Calculated properties

amorphous InZnO_x (In/Zn = 1/2), O atom (bonded to 1 In and 3 Zn; 3.02 Å from the defect) at interstitial H (charge -1; as H on metal; nearest metals Zn at 1.6 Å, In at 2.0 Å, Zn at 2.3 Å, Zn at 2.8 Å and In at 3.3 Å)
functional: r2SCAN
remark: not checked against measurements; a learned potential made the glass; usually not the lowest form at this charge; without the cell's charged background, about 0.2 eV higher per unit of positive charge; with the core hole its sign may differ
initial-state O 1s core-level binding energy shift relative to the O average in the defect-free film: -0.28 eV
initial-state contribution to the O 1s binding energy shift, referenced to the same atom with no defect present: -0.07 eV

amorphous In-Ga-Zn oxide (In:Ga:Zn = 1:1:2), O atom (bonded to 2 In and 1 Zn; 2.78 Å from the defect) at interstitial H (charge -1; as H on metal; nearest metals In at 1.8 Å, In at 1.9 Å, Zn at 2.2 Å, Zn at 2.9 Å and Zn at 3.2 Å)
functional: r2SCAN
remark: not checked against measurements; a learned potential made the glass; usually not the lowest form at this charge; includes a lasting rearrangement of the glass; without the cell's charged background, about 0.2 eV higher per unit of positive charge; with the core hole its sign may differ
initial-state O 1s core-level binding energy shift relative to the O average in the defect-free film: -0.62 eV
initial-state contribution to the O 1s binding energy shift, referenced to the same atom with no defect present: -0.19 eV

amorphous InGaZnO_x (In/Ga/Zn molar ratio 10/1/1), O atom (bonded to 3 In; 3.42 Å from the defect) at an O vacancy holding one H (charge +1; as H on metal; the missing O was bonded to 4 In; nearest metals In at 2.2 Å, In at 2.2 Å, In at 2.5 Å, In at 3.1 Å and Zn at 3.4 Å)
functional: r2SCAN
remark: not checked against measurements; a learned potential made the glass; without the cell's charged background, about 0.2 eV higher per unit of positive charge; with the core hole its sign may differ
initial-state O 1s core-level binding energy shift relative to the O average in the defect-free film: 0.20 eV
initial-state contribution to the O 1s binding energy shift, referenced to the same atom with no defect present: 0.18 eV

non-crystalline InGaZnO₄, O atom (bonded to 3 In and 1 Ga; 3.40 Å from the defect) at an O vacancy (charge 0; the missing O was bonded to 1 In, 1 Ga and 1 Zn; nearest metals In at 1.8 Å, Zn at 1.9 Å, Ga at 2.3 Å, In at 2.9 Å and In at 3.5 Å)
functional: r2SCAN
remark: not checked against measurements; a learned potential made the glass; with the core hole its sign may differ
initial-state O 1s core-level binding energy shift relative to the O average in the defect-free film: 0.19 eV
initial-state contribution to the O 1s binding energy shift, referenced to the same atom with no defect present: 0.18 eV

amorphous InGaZnO_x (In/Ga/Zn molar ratio 3/1/1), O atom (of a hydroxyl; neighbours In at 2.27 Å (which has 6 O), In at 2.28 Å (6 O), In at 2.62 Å (6 O); H at 0.972 Å; 0.97 Å from the defect) at interstitial H (charge +1; as a hydroxyl; nearest metals In at 2.6 Å, In at 2.6 Å, In at 3.0 Å, Ga at 3.2 Å and In at 3.8 Å)
functional: r2SCAN
remark: not checked against measurements; a learned potential made the glass; without the cell's charged background, about 0.2 eV higher per unit of positive charge; with the core hole its sign may differ
initial-state O 1s core-level binding energy shift relative to the O average in the defect-free film: 1.01 eV
initial-state contribution to the O 1s binding energy shift, referenced to the same atom with no defect present: 1.39 eV

amorphous InGaZnO_x (In/Ga/Zn molar ratio 2/1/1), O atom (bonded to 1 In, 1 Ga and 2 Zn; 3.45 Å from the defect) at an O vacancy holding one H (charge +1; as H on metal; the missing O was bonded to 3 In and 1 Zn; nearest metals In at 1.9 Å, In at 2.5 Å, Zn at 2.6 Å, In at 2.7 Å and In at 3.3 Å)
functional: r2SCAN
remark: not checked against measurements; a learned potential made the glass; includes a lasting rearrangement of the glass; without the cell's charged background, about 0.2 eV higher per unit of positive charge; with the core hole its sign may differ
initial-state O 1s core-level binding energy shift relative to the O average in the defect-free film: -0.19 eV
initial-state contribution to the O 1s binding energy shift, referenced to the same atom with no defect present: -0.09 eV

amorphous Ga-Zn oxide (Ga:Zn = 2:1), O atom (neighbours Ga at 1.86 Å (which has 4 O), Ga at 1.90 Å (5 O), Ga at 2.04 Å (5 O); 3.81 Å from the defect) at an O vacancy (charge 0; the missing O was bonded to 3 Ga; nearest metals Ga at 1.4 Å, Ga at 1.6 Å, Ga at 2.3 Å, Zn at 3.2 Å and Ga at 3.3 Å)
functional: r2SCAN
remark: not checked against measurements; a learned potential made the glass; with the core hole its sign may differ
initial-state O 1s core-level binding energy shift relative to the O average in the defect-free film: -0.04 eV
initial-state contribution to the O 1s binding energy shift, referenced to the same atom with no defect present: -0.53 eV

amorphous InGaZnO_x (In/Ga/Zn molar ratio 1/3/2), O atom (bonded to 2 Ga and 1 Zn; 3.17 Å from the defect) at interstitial H (charge -1; as H on metal; nearest metals In at 1.8 Å, Zn at 2.2 Å, Zn at 2.9 Å, Zn at 2.9 Å and Ga at 3.1 Å)
functional: r2SCAN
remark: not checked against measurements; a learned potential made the glass; usually not the lowest form at this charge; includes a lasting rearrangement of the glass; without the cell's charged background, about 0.2 eV higher per unit of positive charge; with the core hole its sign may differ
initial-state O 1s core-level binding energy shift relative to the O average in the defect-free film: 0.24 eV
initial-state contribution to the O 1s binding energy shift, referenced to the same atom with no defect present: 0.22 eV

amorphous InZnO_x (In/Zn = 2/1), O atom (bonded to 4 In; 3.09 Å from the defect) at interstitial H (charge +1; as a hydroxyl; nearest metals Zn at 2.4 Å, Zn at 2.5 Å, In at 2.6 Å, In at 2.7 Å and In at 2.9 Å)
functional: r2SCAN
remark: not checked against measurements; a learned potential made the glass; without the cell's charged background, about 0.2 eV higher per unit of positive charge; with the core hole its sign may differ
initial-state O 1s core-level binding energy shift relative to the O average in the defect-free film: 0.45 eV
initial-state contribution to the O 1s binding energy shift, referenced to the same atom with no defect present: 0.08 eV

amorphous InGaZnO_x (In/Ga/Zn molar ratio 2/2/1), O atom (bonded to 1 In, 1 Ga and 1 Zn; 2.72 Å from the defect) at interstitial H (charge -1; as a hydroxyl; nearest metals Ga at 2.3 Å, In at 2.4 Å, In at 2.4 Å, Zn at 2.5 Å and Ga at 2.5 Å)
functional: r2SCAN
remark: not checked against measurements; a learned potential made the glass; it may ionize in a larger cell; metals trap two of the electrons, and in HSE06 such forms are almost never as stable as charge +1; without the cell's charged background, about 0.2 eV higher per unit of positive charge; with the core hole its sign may differ
initial-state O 1s core-level binding energy shift relative to the O average in the defect-free film: -0.24 eV
initial-state contribution to the O 1s binding energy shift, referenced to the same atom with no defect present: -0.03 eV

amorphous In-Ga-Zn oxide (In:Ga:Zn = 3:1:2), O atom (bonded to 1 In, 1 Ga and 1 Zn; 2.88 Å from the defect) at an O vacancy (charge +2; the missing O was bonded to 1 In, 1 Ga and 2 Zn; nearest metals Zn at 2.3 Å, In at 2.7 Å, Zn at 2.7 Å, Ga at 2.9 Å and Ga at 3.3 Å)
functional: r2SCAN
remark: not checked against measurements; a learned potential made the glass; without the cell's charged background, about 0.2 eV higher per unit of positive charge; with the core hole its sign may differ
initial-state O 1s core-level binding energy shift relative to the O average in the defect-free film: 0.40 eV
initial-state contribution to the O 1s binding energy shift, referenced to the same atom with no defect present: 0.25 eV

amorphous In-Ga-Zn oxide (In:Ga:Zn = 1:1:4), O atom (bonded to 3 Zn; 3.13 Å from the defect) at an O vacancy holding one H (charge -1; as H on metal; the missing O was bonded to 1 In, 1 Ga and 2 Zn; nearest metals Zn at 1.6 Å, In at 1.6 Å, Zn at 2.1 Å, Zn at 2.4 Å and Ga at 2.9 Å)
functional: r2SCAN
remark: not checked against measurements; a learned potential made the glass; it may ionize in a larger cell; metals trap two of the electrons, and in HSE06 such forms are almost never as stable as charge +1; without the cell's charged background, about 0.2 eV higher per unit of positive charge; with the core hole its sign may differ
initial-state O 1s core-level binding energy shift relative to the O average in the defect-free film: -0.60 eV
initial-state contribution to the O 1s binding energy shift, referenced to the same atom with no defect present: -0.13 eV